- V4C2P (space group Cmcm, #63): r2SCAN N(EF) 0.62 per eV per atom
- Ni3RhAl4 (space group P4/mmm, #123): r2SCAN N(EF) 0.33 per eV per atom
- ZrTi6Sn6 (space group P6/mmm, #191): r2SCAN N(EF) 0.47 per eV per atom
- Ni21Si2B6 (space group Fm-3m, #225): r2SCAN N(EF) 0.54 per eV per atom
- Y2RhAgAl4 (space group Amm2): r2SCAN N(EF) 0.41 per eV per atom
- MnSbF2 (space group R-3m, #166): r2SCAN+U+rVV10 N(EF) 0.22 per eV per atom
- RhZn3 (space group Pmmn, #59): r2SCAN N(EF) 0.36 per eV per atom
- Sc2ZrPtO (space group P4/mmm, #123): r2SCAN N(EF) 0.75 per eV per atom
- Sc4Ir3Ag (space group R-3m, #166): r2SCAN N(EF) 0.53 per eV per atom
- Sc4ZrCo (space group P4/mmm): r2SCAN N(EF) 1.00 per eV per atom
- Zr2TiZn2 (space group Cmmm, #65): r2SCAN N(EF) 0.94 per eV per atom
- SrLaMg2Co (space group P4/mmm, #123): r2SCAN N(EF) 0.52 per eV per atom
- CaMgIn (space group Pnma): r2SCAN N(EF) 0.57 per eV per atom
- Fe7Ir (space group P4/mmm): r2SCAN N(EF) 0.63 per eV per atom
- MgAg5Au4 (space group P-1): r2SCAN N(EF) 0.26 per eV per atom
- TaRuIrGa (space group I-4m2, #119): r2SCAN N(EF) 0.25 per eV per atom
- Y2AgIn2 (space group C2/m, #12): r2SCAN N(EF) 0.53 per eV per atom
- Hf2GeSb (space group R3m, #160): r2SCAN N(EF) 0.50 per eV per atom
- AuVTe4 (space group P2_1/c, #14): r2SCAN+rVV10 N(EF) 0.34 per eV per atom
- Sc4MgGe4 (space group Pnma, #62): r2SCAN N(EF) 0.54 per eV per atom
- Ti (space group Fmmm, #69): r2SCAN N(EF) 1.12 per eV per atom
- Y2MgRu2 (space group Immm, #71): r2SCAN N(EF) 0.69 per eV per atom
- NiRh5Pt6 (space group Immm, #71): r2SCAN N(EF) 1.33 per eV per atom
- Pd2MnAl (space group P4/mmm): r2SCAN N(EF) 0.25 per eV per atom